When the initially clean α-MoO₃(010) surface after adsorption of 7.0 HF molecules per nm² (1.29 nm² slab cell) is calculated with r2SCAN+rVV10 (remark: a rebuilt layer, which a real surface needn't reach; from a provisional projection; the slab may be too thin), the mean ICOHP per F-Mo bond, added F with 1 Mo neighbors is -5.48 eV and the average F–Mo ICOBI of added F atoms coordinated to 1 Mo is 0.69.